DFT results

Formula	Symmetry	Case	Functional	Remark	Result
GaInSe3	No. 36	-	r²SCAN+D3(BJ)	-	volume 26 Å³ per atom
(010)-oriented TiGa2F8 surface	No. 12	10.3 Å thick	PBEsol	-	ionization energy 6.7 eV
LiCaCoH6	F-43m	(110) surface, 7.1 Å film	HSE06	-	calculated band gap 4.4 eV
(001)-oriented FeCo2Al8 surface	No. 71	15.9 Å thick	TM	not the ground state; doubtful: it includes the strain energy of another functional's geometry	surface energy 2.2 J/m²
NaAg2InCl6	No. 146	Pb_In, 1 out of 4	r²SCAN	doubtful	net spin moment of the cell 0.500 μB; largest spin moment on one atom 0.053 μB
NbPt3	-	(100) film, about 9 Å thick, with Pd for the outermost Pt	PBEsol	-	density of states within about 0.2 eV of the Fermi level 0.765 states/eV per atom
Cu2HgGeSSe3	No. 8	-	PET-MAD-S 1.6 (machine-learned potential)	without LO-TO splitting	highest zone-center phonon 316 cm⁻¹
Ca3AuIn3Ge2	No. 189	-	optB88-vdW	-	density of states within about 0.2 eV of the Fermi level 0.213 states/eV per atom
Ta2W3Mo2	-	(10-11) film, about 11 Å thick (on the ordered crystal's own axes), with Nb for the outermost Ta	r²SCAN	-	work function 3.8 eV
(001)-oriented Ni5SnAs2 surface	No. 71	5.6 Å thick	WC	-	work function 4.9 eV
Sc2SiS	No. 63	As_Si, 1 out of 8	PBEsol	-	substitution energy -0.3 eV
(110)-oriented β-silyl rubidium surface	-	14.0 Å thick	r²SCAN	-	calculated band gap 2.5 eV
(110)-oriented Zr5Zn surface	No. 123	4.5 Å thick	HSEsol	-	density of states within about 0.2 eV of the Fermi level 0.955 states/eV per atom
(001)-oriented Pd2Ag5 surface	No. 15	11.0 Å thick	HSE06	doubtful	density of states within about 0.2 eV of the Fermi level 0.229 states/eV per atom
CaAuBiSe3	No. 11	-	HSEsol	-	calculated band gap 0.6 eV
Sr2GeO4	Fddd	(010) surface, 10.4 Å film	HSE06	-	surface energy 0.9 J/m²